{"formula": "LiNbPtZn", "sg": "No. 216", "xc": "PET-OMat-S (machine-learned potential)", "shear modulus (Hill average) [GPa]": 64.14, "Young's modulus (Hill average) [GPa]": 167.4, "elastic constant C11 [GPa]": 183.0, "elastic constant C12 [GPa]": 123.4, "elastic constant C44 [GPa]": 106.4, "Poisson's ratio (Hill average)": 0.305}